Formula; System; Method; Remark; Result
hydroxylated α-Al2O3(0001), with 15.3 bridging OH per nm²; "surface Al atom (bonded to 5 O; 1.4 Å below the adsorbate-free surface's top heavy atom) beside the adsorbed product of the step O-H* + WCl5 → O-WCl4* + HCl, coverage 0.73 per nm²"; HSE06 ΔSCF on r²SCAN+rVV10 geometries; "its lab check passed, but had no case like this; the product may have lower forms"; core-level Al 2p3/2 binding-energy shift (relative to the substrate's own line) 0.54 eV
bare (10-10) face of AlN; "surface Al atom (bonded to 3 N, and to N of the adsorbate; level with the adsorbate-free surface's top heavy atom) beside intact adsorbed Hf(NMe2)4, θ = 0.59 nm⁻²"; r²SCAN ΔSCF on r²SCAN+rVV10 geometries; "its lab check passed, but had no case like this; partly dissociated, with a bond stretched by over 18%"; "core-level Al 2p3/2 binding-energy shift (relative to the substrate's own line) 0.57 eV; initial-state part of the Al 2p3/2 shift (relative to the substrate's own line) 0.53 eV; final-state (screening) part of the Al 2p3/2 shift (relative to the substrate's own line) 0.04 eV"